Calculated properties

* Ag3F6Mg(001) surface [P21/c, monoclinic], top layer Ag, then F: DFT-r2SCAN scalar surface stress ½ Tr f (positive if tensile) -0.1 N/m
* CaAl3GaO7 [C2/c], random alloy: DFT-r2SCAN ΔEf -3.1 eV atom⁻¹
* InS3Sb [Pnma, orthorhombic], tellurium substitutional on antimony (Te_{Sb}): r2SCAN+rVV10 with HSE06 band edges unpaired electron count at charge +1 0.00, unpaired electron count at charge 0 1, unpaired electron count at charge -1 0.00
* O6Sc4Sr(130) surface [Cmcm, orthorhombic], top layer Sr, then a half layer of O and 2 O: DFT-r2SCAN surface energy per unit area 0.9 J m⁻²
* B4Mn2Mo(001) surface [Immm, orthorhombic], top layer Mn, then B: DFT-r2SCAN outward relaxation of surface Mn atoms relative to the slab center 0.05 Å
* Nb3S5(001) surface [P1, triclinic], top layer Nb, then S: DFT-r2SCAN E_vac − EF 4.5 eV
* Al4AsSb3(210) surface [P-43m, cubic], top layer Al, then SbAs, from the bulk band edges: DFT-HSE06 ionization potential (IP) 5.1 eV
* rutile O2Sn, palladium substitutional on tin (Pd_{Sn}): DD-RSH-CAM trap level Et − Ev (1-/2-) 3.75 eV, trap depth Ec − Et (1-/2-) 0.40 eV